DFT results

P-6m2 MoP(10-11) on Fm-3m CrN(100) by r2SCAN+rVV10 (remark: this method failed a lab check: work of separation) → W_sep 2.80 J/m^2
P42/mbc SeO2(100) deposited on P3121 GaPO4(0001) by r2SCAN+rVV10 → W_sep 0.86 J/m^2, shortest distance across the interface 1.88 angstrom, interface dipole -2.55 eV